Computed values

compound, symmetry, experiment, theory, convex hull distance ΔE_hull [meV atom⁻¹], energy of cohesion [eV per atom], ρ [g/cm³], SOC-corrected formation energy [eV per atom]
cubic InSr2SbO6, #225, density = 6.34 g/cm³ (cubic), r2SCAN, 40, 4.94, 6.24, -2.378